First-principles data

boron phosphide (110) grown on Ca3SiO(001) by r²SCAN+rVV10 => W_sep 1.04 J/m^2, minimum interfacial distance 2.94 Å, interface dipole potential 2.79 eV
Ba0.5Sr0.5Hf0.5Ti0.5O3/BaSnO3 on BaSnO3(001) by a dielectric-dependent hybrid + SOC (remark: this method failed a lab check: barrier for electrons) => Ec(BaSnO3) - Ec(Ba0.5Sr0.5Hf0.5Ti0.5O3) -1.678 eV